Simulation summary

With PBEsol ΔSCF on r2SCAN+rVV10 geometries, we obtain for a Ga atom (bonded to 2 C and Cl, and to O of the surface) of intact adsorbed GaMe2Cl on OH-terminated α-cristobalite SiO2(101) bearing 4.9 single Si–OH groups per square nanometer (coverage = 0.61/nm2) (remark: its lab check passed, but had no case like this; its calibration, in a metal, may not carry over) a Ga 2p3/2 core ionization energy (relative to the vacuum level of the surface with no adsorbate, calibrated using one experimental peak) of 1122.98 eV.
Calculations on a surface Ga atom (bonded to 3 O, and to F of the adsorbate; 0.1 Å below the adsorbate-free surface's top heavy atom; Ga-O 1.76 to 1.87 Å, Ga-adsorbate F 1.97 Å) beside reacted HF (split into F (on Ga) and H (on O)) on clean β-Ga2O3(010) slab (coverage = 0.73/nm2) with r2SCAN ΔSCF on r2SCAN+rVV10 geometries (remark: its lab check passed, but had no case like this; the surface is metastable, as it has a lower form; its calibration, in a metal, may not carry over; other products may be lower) yield a Ga 2p3/2 core ionization energy (relative to the vacuum level of the surface with no adsorbate, calibrated using one experimental peak) of 1123.38 eV.